First-principles data

Q: What does vdW-DF-cx give for the (100) surface of Nb2Se [C2/m] (13.9 Å film)?
A: The density of states within about 0.2 eV of the Fermi level is 0.522 states/eV per atom.

Task: estimate the DFT-r2SCAN result for the (11-20) surface of Na2Li2SrP2 [R-3m] (8.8 Å film).
Answer: electron affinity 2.28 eV

Task: estimate the DFT (LDA) result for a neutral P vacancy in LiSrP [P63/mmc] (24-atom cell) (remark: doubtful).
Answer: net spin moment of the cell 0.002 μB and largest spin moment on one atom 0.000 μB

Task: estimate the DFT-PBEsol result for a (001) film of MoIrAl (about 11 Å thick ({10-10} on the underlying hexagonal axes), with Ge for the outermost Al).
Answer: mean distance to the nearest neighbour 2.451 Å, height between the outermost atoms 10.22 Å and distance from a replaced site to the nearest atom of the rest of the film 2.571 Å

Q: What does DFT-r2SCAN give for Ag₂AsBaSbSr [Imm2]?
A: The density of states within about 0.4 eV of the Fermi level is 0.051 states/eV per atom and the energy of mixing from Ba2Ag2AsSb and Sr2Ag2AsSb in the P-6m2 structure is 8.397 meV/atom.

Task: estimate the DFT-r2SCAN result for AgNiO2 [C2/m].
Answer: lattice constant a 10.43 Å, lattice constant b 2.785 Å, lattice constant c 6.296 Å, density 7.250 g/cm³, mean distance to the nearest neighbour 1.918 Å and β of the conventional cell 95.70 °

Task: estimate the MS0 result for KTlAu2Te2 [P-3m1].
Answer: density of states within about 0.2 eV of the Fermi level 0.049 states/eV per atom

Task: estimate the MACE-MPA-0 (machine-learned potential) result for AuIr₂La₂ [P2/m].
Answer: shear modulus (Hill average) 26.95 GPa, Young's modulus (Hill average) 73.48 GPa, Poisson's ratio (Hill average) 0.363, longitudinal speed of sound in a polycrystal 3.238 km/s, transverse speed of sound in a polycrystal 1.501 km/s and elastic Debye temperature 174.8 K

Task: estimate the DFT-r2SCAN result for HfNb₂O₈Ti [Pm].
Answer: density of states within about 0.4 eV of the Fermi level 0.230 states/eV per atom

Q: What does GAM give for C substituting for N (site 3 of 6) in In2Al2N3Sb [Pm] (1 in 12) (remark: doubtful: it includes the strain energy of another functional's geometry)?
A: The substitution energy is 1.69 eV.

Task: estimate the DFT-r2SCAN result for the (10-10) surface of Ca2Pd4InSn [P-3m1] (3.9 Å film) (remark: doubtful).
Answer: density of states within about 0.2 eV of the Fermi level 0.634 states/eV per atom

Q: What does DFT-PBEsol give for CdMgTe₂ [C2/m] (remark: doubtful: the average over energy may be far from the value at the Fermi level itself, and can even change the other way)?
A: The density of states within about 0.4 eV of the Fermi level is 0.327 states/eV per atom.